{"formula": "amorphous Si₂N₂O functionalized with NH₂ at 1.7/nm², OH at 3.4/nm² and NH at 3.4/nm²", "case": "reaction O-H* + RuCp2 → O-Ru(C5H5)* + CpH (RuCp2 = bis(cyclopentadienyl)ruthenium), A = 1.18 nm² per cell", "xc": "r²SCAN+rVV10", "remark": "one patch of a glass that a learned potential made; the slab has a lower form", "zero-point correction to the transition-state energy (relative to the separated reactants) [eV]": -0.07}
{"formula": "Si(100)-2×1 fully covered by H–Si–Si–OH dimers with the same orientation along the row", "case": "reaction O-H* + RuCp2 → O-Ru(C5H5)* + CpH (RuCp2 = bis(cyclopentadienyl)ruthenium), A = 1.18 nm² per cell", "xc": "r²SCAN+rVV10", "zero-point correction to the transition-state energy (relative to the separated reactants) [eV]": -0.11}